Within PBEsol (partly with r²SCAN force constants) + T-matrix and Boltzmann transport, Ga incorporated on the Si sublattice ($\mathrm{Ga_{Si}}$) in beta-Si$_{3}$N$_{4}$ (defects of charge -1 at 1×10²⁰ cm⁻³, no scattering by free electrons or holes, mean over crystal directions) (remark: the same calculation in r2SCAN missed its lab check on dopants that give free carriers; the defect's scattering is probably a little low; this method makes the pure crystal's conductivity far too high) is found to have an additional thermal resistivity at 300 K of 6.7 m K/kW.